Formula  Space group  Functional  Result
Sr6Nb2O11  P1  r²SCAN  effective mass of holes at 12° to the a-axis 4.4 m_0; effective hole mass at 13 degrees from the direction perpendicular to the a–c plane 8.8 m_0
CSO₃ClF₃  No. 14  r2SCAN+rVV10  effective mass of holes at an angle of 3° to [101] 1.7 m_0; effective mass of holes at an angle of 2° to [10−1] 42 m_0
C₁₅H₁₃F  No. 9  r2SCAN+rVV10  mh* (∥ b) 13 m_0; effective mass of holes at an angle of 3° to [10−1] 14 m_0; mh* along [101] 48 m_0
CaPO₃  No. 14  r²SCAN  effective mass of holes at an angle of 27° to [101] 0.84 m_0; mh* (∥ b) 4.5 m_0; effective mass of holes at an angle of 7° to [10−1] 40 m_0
Li4AlSbO6  C2  r²SCAN  effective mass of holes at an angle of 9° to [101] 1.2 m_0; effective mass of holes at an angle of 9° to [10−1] 4.1 m_0; mh* (∥ b) 4.2 m_0
KMnO₄  No. 62  r²SCAN  mh* (∥ b) 2.7 m_0; hole effective mass along [001] 7.6 m_0; mh* (∥ a) 29 m_0
NaSrMnBr₅  No. 15  r2SCAN+U+rVV10  effective mass of holes at an angle of 5° to [101] 2.0 m_0; mh* along [10−1] 11 m_0; mh* (∥ b) 11 m_0
CaNiOTe  P21/m  r²SCAN  m* of holes at 2° from the normal to (100) 0.34 m_0; mh* (∥ b) 1.2 m_0; mh* (2° from c) 4.3 m_0